Compound & Functional & Remark & Log10 of the rate constant in cm³ molecule⁻¹ s⁻¹ (100 °C, high-pressure limit) & Log10 of the rate constant in cm³ molecule⁻¹ s⁻¹ (200 °C, high-pressure limit) & Log10 of the rate constant in cm³ molecule⁻¹ s⁻¹ (300 °C, high-pressure limit) & Log10 of the rate constant in cm³ molecule⁻¹ s⁻¹ (400 °C, high-pressure limit) \\
\hline
gas-phase reaction GeCl4 + (CH3)2NNH2 → GeCl3NHN(CH3)2 + HCl & transition-state theory with Eckart tunneling on PW6B95-D3(BJ)//ωB97X-D3(BJ) & the same calculation in ωB97M-V missed its lab check on rates & -23.9 & -22.1 & -20.8 & -20.0 \\